Simulation summary

With HSE06, we obtain for As substituting for Ge (next to 4 Ir and 2 Pt) in Ir3PtGe4 (Pm) (1 in 16) a density of states within about 0.4 eV of the Fermi level of 0.193 states/eV per atom.
Calculations on the (101) surface of BaGd2PdO5 (P4/mbm) (6.5 Å film) with SevenNet-0+D3(BJ) (machine-learned potential) yield a surface energy of 1.3 J/m2.
With MACE-MPA-0 (machine-learned potential), we obtain for the (11-20) facet of Ag-Cu-Zn compound AgCuZn2 (R-3m) (film 8.2 angstroms in thickness) a surface energy of 0.9 J/m2.
Calculations on CaNb2IrPt (Fmm2) with HSE06 yield a volume of 21 Å³/atom.
Calculations on Co7Ge3Si (P3m1) with EV93 yield a density of states within about 0.4 eV of the Fermi level of 1.093 states/eV per atom, a spin polarisation near the Fermi level of -35.16 % and a largest spin moment on one atom of 1.173 μB.
With SevenNet-0+D3(BJ) (machine-learned potential), we obtain for magnesium tin oxide (MgSn7O8) (Amm2) a shear modulus (Hill average) of 14.24 GPa, a Young's modulus (Hill average) of 36.14 GPa and a Poisson's ratio (Hill average) of 0.269.
With BEEF-vdW, we obtain for the (11-20) facet of titanium silver sulfide (Ti3AgS6) (R-3) (film 11.7 angstroms in thickness) a density of states within about 0.2 eV of the Fermi level of 0.428 states/eV per atom.
With HSE06, we obtain for the (110) facet of thorium selenide (ThSe) (Pm-3m) (film 5.1 angstroms in thickness) (remark: doubtful) a density of states within about 0.2 eV of the Fermi level of 0.567 states/eV per atom.
Calculations on a neutral C interstitial in Zr2FeSi2 (C2/m) (30-atom cell) with PBEsol yield a density of states within about 0.4 eV of the Fermi level of 0.599 states/eV per atom.
With PET-OMAD-S (machine-learned potential), we obtain for Mg3Y3AuCu2 (P-62m) (remark: without LO-TO splitting) a top optical phonon of 274 cm-1.
With r²SCAN+rVV10, we obtain for copper replacing manganese (CuMn) in cesium lithium manganese telluride (CsLiMnTe2) (I-4m2) (1 of 5 replaced) (remark: not the ground state) a substitution energy of 1.5 eV.
With HSE06, we obtain for aluminum replacing boron (Al_{B}) in hexagonal VB2 (1 of 16 replaced) a substitution energy of 4.7 eV.
With r2SCAN, we obtain for a neutral P vacancy (site 2 of 2) in GaAl6P3As4 (P-1) (28-atom cell, from the pure elements) a defect formation energy of 0.8 eV.
Calculations on iridium replacing zirconium (IrZr) in ZrSiO4 (I4_1/amd) (1 of 6 replaced) with mBEEF (remark: doubtful) yield a calculated widest gap near the Fermi level of 0.938 eV. When undoped ZrSiO4 (body-centred tetragonal, I41/amd) is measured, the band gap is 6.5 eV (approximate experimental value).
With MACE-MPA-0 (machine-learned potential), we obtain for Cd substituting for Sn in Ag6SnSb (P4/mmm) (1 in 4) a substitution energy of -0.1 eV.
With MEAM (force field), we obtain for Fe6Co (R-3m) a lowest optical phonon at the zone centre (negative if imaginary) of 138.0 cm⁻¹.
With r²SCAN+D3(BJ), we obtain for indium replacing cadmium (InCd) (site 1 of 2) in ordered Cd0.5Zn0.5Se0.75Te0.25 (R3m) (1 of 8 replaced) (remark: doubtful: it includes the strain energy of another functional's geometry) a substitution energy of 1.0 eV.
Calculations on the (010) facet of Pb3SSe2 (P2_1/m) (film 4.3 angstroms in thickness) with HSE06 yield a mean distance to the nearest neighbour of 2.765 Å, a distance between the film's outermost nuclei of 2.112 Å and a shortest distance between two atoms of 2.704 Å.
With r²SCAN+rVV10, we obtain for W2OF8 (C2/m) a lattice constant a of 5.878 Å, a lattice constant b of 8.688 Å and a lattice constant c of 6.522 Å.
With HSE06, we obtain for a neutral lanthanum-on-magnesium antisite (LaMg) (next to 2 Cu, 5 La, 4 Mg and 1 Pt) in Mg-La-Pt-Cu compound Mg4La2PtCu (Amm2) (pure-element reservoirs, 32-atom supercell) (remark: doubtful: it includes the strain energy of another functional's geometry) a defect formation energy of 1.0 eV.
Calculations on strontium calcium manganese selenide (SrCaMnSe3) (Cmcm) with vdW-DF (remark: not the ground state) yield a largest spin moment on one atom of 4.251 μB.
Calculations on a neutral oxygen monovacancy (VO) (next to 1 Pt and 2 Sn) in a sheet of tin platinum oxide (SnPt2O6) (27-atom simulation cell) with GAM (remark: doubtful) yield an ionization energy of 6.7 eV.
Calculations on aluminum replacing tin (AlSn) (site 2 of 2) in ordered Sn0.25Si0.75 (P3m1) (1 of 8 replaced) with r²SCAN+SOC yield a density of states within about 0.4 eV of the Fermi level of 0.090 states/eV per atom.
Calculations on HfNi7Mn8 (Cmmm) (middle pair) with MACE-MPA-0 (machine-learned potential) yield an interaction energy of the pair (negative for attraction) of -0.156 eV.